Cr₅KS₈ (space group C2/m); DFT-LDA (remark: not the ground state); largest spin moment on one atom: 3.235 μB
Ru₃VSi₂ (space group P4/mmm); OFR2 (remark: doubtful); largest spin moment on one atom: 0.719 μB
NiPtBa₂ (space group R3m); DFT-LDA (remark: doubtful: the smearing may have much effect on the result); largest spin moment on one atom: 0.000 μB
wolframite-type WMgO₄, Re(W), sublattice concentration 1/4; OFR2 (remark: doubtful: differences from other cells or methods may come from unequal k-meshes, smearings or other settings); largest spin moment on one atom: 0.682 μB
CuSiO3 (space group Pmma); mBEEF (remark: not the ground state); largest spin moment on one atom: 0.715 μB
AcCuTeO6 (space group P312), neutral Ac interstitial, 27-atom cell; DFT (PBEsol); largest spin moment on one atom: 0.595 μB
UCs₂O₂Cl₄ (space group C2/m), N(O), 12.5% N doping; DFT (PBEsol) (remark: doubtful: differences from other cells or methods may come from unequal k-meshes, smearings or other settings); largest spin moment on one atom: 0.317 μB
VMoS₂Se₂ (space group P-6m2); HSE06+D3(BJ); largest spin moment on one atom: 1.214 μB